First-principles data

When the Cr_Pt defect in CuPtF6 (P-1, #2) (site fraction 1/6) is calculated with DFT-PBEsol (remark: doubtful: the moment doesn't fit the electron count, so bands are partly filled on this k-mesh), the net magnetic moment of the simulation cell (spin only) is 7.876 μ_B and the max. atomic spin moment m_s is 1.645 μ_B.

When a neutral Ag vacancy in KAg3CdC6N6 (P312) (34-atom cell) is calculated with DFT-PBEsol, the net magnetic moment of the simulation cell (spin only) is 1 μ_B and the max. atomic spin moment m_s is 0.174 μ_B.

We ran BEEF-vdW on O substituting for N (1-fold site) in LiN3 (R-3m) (1 in 24) and found that its net magnetic moment of the simulation cell (spin only) is 0.998 μ_B.

When the neutral V_S defect in CoSO4 (cobaltous sulfate) (Pnma, #62) (48-atom supercell) is calculated with DFT-r2SCAN (remark: not the ground state), the net magnetic moment of the simulation cell (spin only) is 26 μ_B and the max. atomic spin moment m_s is 2.696 μ_B.

We ran DFT-PBEsol on the Bi_Ca defect in CaCoF5 (C2/c, #15) (site fraction 1/4) (remark: not the ground state) and found that its net magnetic moment of the simulation cell (spin only) is 15 μ_B and its max. atomic spin moment m_s is 2.947 μ_B.

When the neutral Mo_Al defect in Sr3Al2MoO9 (P-3m1, #164) (45-atom supercell) is calculated with DFT-PBEsol, the net magnetic moment of the simulation cell (spin only) is 2.997 μ_B and the max. atomic spin moment m_s is 0.603 μ_B.

When the Au_Hg defect in HgGa2S2Se2 (C2, #5) (site fraction 1/5) is calculated with r2SCAN+D4, the net magnetic moment of the simulation cell (spin only) is 0.995 μ_B and the max. atomic spin moment m_s is 0.245 μ_B.

We ran DFT-r2SCAN on the La_Sr defect (site 2 of 2) in Sr8AuAs5 (I-4, #82) (site fraction 1/16) and found that its net magnetic moment of the simulation cell (spin only) is 1 μ_B.

When the Sb_Se defect (site 1 of 2) in MgGaAlSe2Te2 (P1, #1) (site fraction 1/10) is calculated with DFT-PBEsol, the net magnetic moment of the simulation cell (spin only) is 1 μ_B and the max. atomic spin moment m_s is 0.282 μ_B.

When the Ga_Mn defect in CaMn2Bi2 (P-3m1, #164) (site fraction 1/12) is calculated with r2SCAN+rVV10, the net magnetic moment of the simulation cell (spin only) is 5.976 μ_B and the max. atomic spin moment m_s is 4.486 μ_B.

We ran DFT-PBEsol on the Sb_Ge defect in Fe2AlGe (Fm-3m, #225) (site fraction 1/8) (remark: doubtful) and found that its net magnetic moment of the simulation cell (spin only) is 0.003 μ_B.

We ran DFT-PBEsol on a neutral Y vacancy (18-fold site) in YCo3Ga2 (P6/mmm) (36-atom cell) (remark: doubtful) and found that its net magnetic moment of the simulation cell (spin only) is 5.917 μ_B.

We ran DFT (LDA) on the Pd_Mo defect in ε-molybdic anhydride (site fraction 1/8) and found that its net magnetic moment of the simulation cell (spin only) is 2 μ_B and its max. atomic spin moment m_s is 0.761 μ_B.

When As substituting for Bi in BiInMn2O6 (R3) (1 in 4) is calculated with DFT-r2SCAN, the net magnetic moment of the simulation cell (spin only) is 32 μ_B and the max. atomic spin moment m_s is 3.995 μ_B.

We ran SCAN+rVV10 on W substituting for Nb in Cs5Nb2S4Cl9 (Immm) (1 in 4) and found that its net magnetic moment of the simulation cell (spin only) is 1.003 μ_B and its max. atomic spin moment m_s is 0.189 μ_B.

We ran DFT-r2SCAN on the La_Eu defect in cubic perovskite CsEuF3 (site fraction 1/8) and found that its net magnetic moment of the simulation cell (spin only) is 49.45 μ_B and its max. atomic spin moment m_s is 6.595 μ_B.